Relaxed structures from a DFT study of the aqueous cleavage of the Si-Ge bond of SiH(GeH3)(OH)-GeH3 (a cluster model of SiGe) by NH2O⁻; 3 further explicit waters

They can include metastable forms and fragments. Learned potentials proposed many of the starting structures.

The reactants' complex (2 Ge, 16 H, 1 N, 5 O and 1 Si atoms, charge -1, singlet), relaxed in B3LYP-D4 in a continuum of water:
25
pbc="F F F"
O -0.257 -0.814 -0.681
Si -0.334 -1.209 0.886
Ge 1.773 -0.924 2.01
Ge -1.957 0.095 2.088
O -1.772 1.173 -1.418
N -1.126 2.371 -0.986
O 2.138 -0.317 -1.664
O -0.935 -2.587 -2.544
O 1.677 2.293 -0.669
H -0.674 -1.929 -1.837
H -0.718 -2.643 1.096
H 2.169 0.563 2.16
H 2.94 -1.616 1.26
H 1.746 -1.523 3.438
H -1.644 1.61 2.035
H -2.003 -0.294 3.586
H -3.394 -0.078 1.539
H -1.642 2.701 -0.164
H -1.311 3.057 -1.724
H 2.761 -0.817 -1.116
H 1.23 -0.552 -1.299
H -0.139 -2.692 -3.086
H -1.154 0.423 -1.148
H 0.686 2.296 -0.755
H 1.941 1.411 -1.007

The products' complex (2 Ge, 16 H, 1 N, 5 O and 1 Si atoms, charge -1, singlet), relaxed in B3LYP-D4 in a continuum of water:
25
pbc="F F F"
O -1.394 -0.649 -0.384
Si -0.02 -1.381 -0.054
Ge 1.124 -2.084 -2.052
Ge -0.256 0.378 3.802
O 1.078 -0.461 0.855
N 1.466 0.797 0.278
O -1.681 0.26 -2.824
O 0.538 1.895 -2.205
O -2.016 1.762 0.547
H -0.841 0.846 5.15
H -0.139 -2.547 0.87
H 1.887 -0.946 -2.77
H 0.155 -2.68 -3.104
H 2.175 -3.188 -1.764
H 0.044 1.617 2.939
H -1.278 -0.524 3.094
H 1.044 -0.4 4.062
H 1.191 1.496 0.976
H 2.49 0.784 0.29
H -1.428 -0.457 -3.425
H -1.603 -0.138 -1.898
H 0.834 1.459 -1.368
H -0.229 1.354 -2.498
H -1.386 1.957 1.255
H -1.756 0.849 0.227

An intermediate (2 Ge, 16 H, 1 N, 5 O and 1 Si atoms, charge -1, singlet), relaxed in B3LYP-D4 in a continuum of water:
25
pbc="F F F"
O 1.273 -0.11 -1.172
Si 0.675 0.989 -0.007
Ge 3.051 1.815 0.587
Ge 0.336 0.356 2.294
O -1.004 0.42 -0.367
N -1.483 0.581 -1.707
O -3.799 -0.949 -1.61
O -1.96 -1.957 0.435
O 0.418 -2.768 -0.886
H 2.226 -0.069 -1.334
H 0.363 2.376 -0.483
H 3.011 3.198 1.329
H 3.993 0.98 1.525
H 4.013 2.131 -0.616
H 0.857 1.47 3.239
H -1.105 0.021 2.764
H 1.197 -0.893 2.617
H -0.765 0.196 -2.331
H -1.512 1.59 -1.893
H -3.015 -0.344 -1.737
H -3.504 -1.505 -0.866
H -1.978 -1.992 1.403
H -1.619 -1.046 0.217
H -0.416 -2.639 -0.386
H 0.746 -1.851 -1.016

An intermediate (2 Ge, 16 H, 1 N, 5 O and 1 Si atoms, charge -1, singlet), relaxed in B3LYP-D4 in a continuum of water:
25
pbc="F F F"
O 1.417 1.266 0.092
Si 1.933 0.343 -1.169
Ge 2.067 -1.974 -0.594
Ge 0.158 -0.301 2.675
O 0.962 0.585 -2.516
N -0.395 0.118 -2.409
O -1.832 -1.03 -0.271
O -2.727 1.254 0.977
O -0.866 2.954 -0.276
H 1.078 0.797 0.927
H 3.215 0.887 -1.673
H 0.693 -2.613 -0.333
H 2.737 -2.74 -1.757
H 2.938 -2.167 0.664
H -1.153 0.349 3.332
H 0.736 -0.881 4.046
H -0.578 -1.661 2.251
H -0.968 0.954 -2.569
H -0.529 -0.474 -3.235
H -1.259 -1.377 0.435
H -1.211 -0.677 -0.96
H -2.458 0.419 0.517
H -2.367 1.143 1.874
H -1.546 2.397 0.165
H -0.044 2.43 -0.189

An intermediate (2 Ge, 16 H, 1 N, 5 O and 1 Si atoms, charge -1, singlet), relaxed in B3LYP-D4 in a continuum of water:
25
pbc="F F F"
O 0.37 -1.017 -0.6
Si 0.84 0.544 -0.614
Ge -0.231 2.152 0.821
Ge 2.689 0.187 1.139
O -0.423 0.937 -2.072
N -1.416 -0.036 -2.203
O -3.362 0.279 -0.126
O -1.607 -1.451 1.064
O 1.946 -3.089 -0.368
H -2.26 0.192 -1.629
H 1.84 1.162 -1.54
H -1.584 2.762 0.347
H 0.697 3.374 1.08
H -0.523 1.576 2.235
H 3.567 1.405 1.617
H 2.264 -0.428 2.525
H 3.821 -0.828 0.717
H -0.993 -0.909 -1.803
H -1.676 -0.157 -3.189
H -2.765 -0.316 0.399
H -3.211 1.164 0.239
H -1.313 -1.177 1.945
H -0.806 -1.305 0.461
H 2.774 -2.751 0.006
H 1.36 -2.27 -0.45

A reactant or product on its own (1 Ge, 7 H, 1 N, 2 O and 1 Si atoms, singlet), relaxed in B3LYP-D4 in a continuum of water:
12
pbc="F F F"
N 1.243 0.107 1.507
O 1.599 0.505 0.161
Si 0.235 0.682 -0.792
O -0.623 2.04 -0.392
Ge -1.127 -1.274 -0.645
H 1.831 -0.711 1.694
H 1.611 0.856 2.102
H 0.813 0.965 -2.122
H -1.266 1.991 0.333
H -2.138 -1.156 0.514
H -0.256 -2.524 -0.408
H -1.922 -1.481 -1.951
